| Formula | Space group | System | Theory | Remark | per-atom excess energy E_exc vs. bulk (0 K) [eV per atom] | Excess energy per unit nominal surface area at 0 K [J/m^2] |
|---|---|---|---|---|---|---|
| tetragonal Mo2N | I41/amd | free-standing [110] NW (diameter 0.55 nm), 12 atoms per unit cell, composition Mo8N4 | PBEsol on rescaled r2SCAN geometries | not checked against measurements; partly reconstructed from the ideal cut | 1.544 | 2.89 |
| orthorhombic TiSi | Pnma | free-standing [001] NW (diameter 0.48 nm), 6 atoms per unit cell, composition Ti3Si3 | r²SCAN | not checked against measurements; partly reconstructed from the ideal cut; magnetic here, unlike the bulk, perhaps spuriously | 1.581 | 2.04 |